DFT results

Sr₂Ir₄ZnGe₃ (space group P-4m2, #115)
functional: r2SCAN
electronic density of states at the Fermi level N(E_F): 0.34 per eV per atom

ScHfIr₄Si₂ (space group Amm2, #38)
functional: r2SCAN
electronic density of states at the Fermi level N(E_F): 0.54 per eV per atom

YMgIn (space group P6₃/mmc, #194)
functional: r2SCAN
electronic density of states at the Fermi level N(E_F): 0.54 per eV per atom

Ni₃InGe₂ (space group P6/mmm, #191)
functional: r2SCAN
electronic density of states at the Fermi level N(E_F): 0.27 per eV per atom